{"formula": "Sr2Sb2Te", "case": "(101) surface slab, roughly 12 angstroms thick, using the ordered phase's crystallographic axes, outermost antimony atoms replaced by bismuth", "xc": "HSE06", "electron affinity (EA) [eV]": 2.23}